Compound; Space group; Theory; Result
LiYSe2; R-3m; GW (G0W0@r2SCAN); calculated E_g 3.1 eV
MgNi6Ga5; Cmmm; DFT-r2SCAN; "position of the reflectivity dip 580 nm; dip reflectivity R_dip 41 %"
KGaP2S7; C2; DFT-r2SCAN; E_form -0.6 eV per atom
Dy4B6O15; C2/c; DFT-r2SCAN; "electron mass parallel to the a-axis 0.82 m0; effective mass of electrons along the crystallographic b axis 1.9 m0"
MoRu3; P63/mmc; DFT-r2SCAN; "position of the reflectivity dip 740 nm; dip reflectivity R_dip 63 %"
CaMgBr4; P2/m; r2SCAN+rVV10; effective mass of electrons 0.40 m0
AgAu6Zn6; P6/mmm; DFT-r2SCAN; "lightness (L*) 89; CIE 1976 a* coordinate 1; CIELAB b* 5; C*_ab 5"
YMn2B2; C2/c; DFT-r2SCAN; mean atomic volume 13 Å³/atom